Within r²SCAN, host-network oxygen near the interface of a-InGaZnO4 covered by a-Al2O3 (2.0 Å into the amorphous Al2O3 from interface 1, total charge +1, reaction: O-H → H on another O, sought towards the channel's middle) (remark: one path at one site in one model; only H's modes are counted; not checked against measurements) is found to have a zero-point energy of the transition state minus that of the reactant state, with hydrogen of -0.125 eV, a ZPE correction to the forward barrier (D) of -0.088 eV, a zero-point vibrational energy correction to the reverse activation barrier, ordinary hydrogen (¹H) of -0.148 eV, a ΔE_ZPE,rev (D) of -0.105 eV, a zero-point energy correction to the reaction energy, with hydrogen of 0.023 eV and a zero-point vibrational energy (ZPVE) correction to the energy of reaction, deuterium case of 0.017 eV.